According to r²SCAN+rVV10, Ba2ZnInN (P2_1/m) has a L* (CIELAB colour) of 70, a CIE 1976 a* coordinate of -11, a CIELAB b* (+ yellow, − blue) of 10 and a CIELAB chroma C* of 15.